First-principles data

## anatase-phase TiO2 in which 1 Gd and 1 Ta replace Ti atoms in a cell of 16 formula units, lowest in energy of the arrangements tried, cell shape and volume relaxed, space group P1, parent anatase cell axes with a ≤ b
PBEsol on r2SCAN+rVV10 geometries results
remark: not checked against measurements
site-averaged aa component of the Ta Born effective charge tensor: 7.30 e
⟨Z*bb⟩ of Ta: 6.95 e
Born effective charge along c averaged over all Ta ions: 6.95 e
site-averaged aa component of the O Born effective charge tensor: -3.11 e
⟨Z*bb⟩ of O: -3.12 e
Born effective charge along c averaged over all O ions: -2.75 e